* α-cristobalite SiO2(101) with 2.4 OSiMe3 and 2.4 OH per nm², Al atom (bonded to C and 2 Cl, and to O of the surface) of intact adsorbed AlMeCl2, coverage 0.61 per nm²: r²SCAN ΔSCF on r²SCAN+rVV10 geometries (remark: its lab check passed, but had no case like this; one of several forms of this termination; its calibration, in a metal, may not carry over) Al 2p3/2 BE (vs. E_vac of the adsorbate-free surface, one-point calibration to experiment) 79.41 eV
* bare Al(111) surface, surface Al atom (bonded to 7 Al, and to F of the adsorbate; 0.3 Å above the adsorbate-free surface's top heavy atom) beside reacted SF6 (split into F3S (with no bond to the surface) and 3 × F (on Al)), adsorbed at a surface density of 0.91 × 10¹⁴ per cm²: RPBE ΔSCF on r²SCAN+rVV10 geometries (remark: its lab check passed, but had no case like this; other products may be lower) binding energy of the Al 2p3/2 photoemission line (zero at the Fermi level, calibrated using one measured line) 72.96 eV, Al 2p3/2 core-level shift with respect to the substrate line 0.32 eV
* AlN(0001) with a 3:4 ratio of adsorbed F to top-layer Al, surface Al atom (bonded to 3 N; 1.8 Å below the adsorbate-free surface's top heavy atom; one of 2 alike) beside intact adsorbed aniline, adsorbed at a surface density of 1.00 × 10¹⁴ per cm²: r²SCAN ΔSCF on r²SCAN+rVV10 geometries (remark: its lab check passed, but had no case like this; the slab has an unscreened polarization field; the slab's own field lowers the top's lines by roughly 0.55 eV against the substrate's; its calibration, in a metal, may not carry over; a bond of the surface opens) Al 2p3/2 BE (vs. E_vac of the adsorbate-free surface, one-point calibration to experiment) 80.60 eV
* OH-terminated m-HfO2(-111) (terminal OH: 2.3 nm⁻², bridging OH: 2.3 nm⁻²), Al atom (bonded to C and 2 Cl, and to 2 O of the surface) of intact adsorbed AlMeCl2, adsorbed at a surface density of 0.76 × 10¹⁴ per cm²: HSE06 ΔSCF on r²SCAN+rVV10 geometries (remark: its lab check passed, but had no case like this; its calibration, in a metal, may not carry over; a bond of the surface opens) Al 2p3/2 BE (vs. E_vac of the adsorbate-free surface, one-point calibration to experiment) 79.00 eV